First-principles data

compound; space group; system; theory; result; observed
germanium difluoride; #19; -; DFT-HSE06; enthalpy of formation -2.12 eV per atom; formation enthalpy -157.35 kcal/mol (298 K)
HfSc2Se4; #65; wavelength: 633, thickness: 200; DFT-PBEsol; "C*_ab 6; solar absorptivity of a planar surface 60 %; visible light transmission (VLT) at 200 nm film thickness 0.0 %; width of the hyperbolic energy window 0.00 eV; polarization-dependent reflectance difference (633 nm) 4 points"; -